First-principles data

We ran LDA on a Bi atom occupying a W lattice site (BiW) (next to 6 Se) in trigonal W₂Mo₂S₃Se₅ [P3m1, #156] (1 in every 6 substituted) (remark: doubtful: it includes the strain energy of another functional's geometry) and found that its substitutional energy is 5.4 eV. We ran LDA on CaMgSi2O6 [R-3] and found that its electron effective mass is 0.57 m_e. We ran GGA-PBE on rhombohedral LuBiAl₂O₆ [R3, #146] and found that its electron effective mass is 0.46 m_e. When an O atom occupying a C lattice site (OC) in trigonal NbMoCN [P3m1, #156] (1 in every 9 substituted) is calculated with GGA-PBEsol, the unit cell dimension a is 2.899 Å, the cell length c is 5.746 Å, the doped-site bond distance d_avg, averaged over the 6 nearest neighbours is 2.243 Å and the per-atom volume change ΔV/V0 is -0.258 %.